Calculated properties

SevenNet-l3i5 (machine-learned potential) run on trigonal gallium aluminum nitride (GaAlN2) (P3m1), neutral Al-site vacancy, (0001) biaxial strain ε = +0.5%, 36-atom cell, relative to the pure elements finished: formation energy = 9.42 eV
DFT-LDA run on HfGeZr2S8 (P-42m), neutral Zr vacancy, 24-atom cell, from the pure elements (remark: doubtful: it includes the strain energy of another functional's geometry) finished: formation energy = 7.67 eV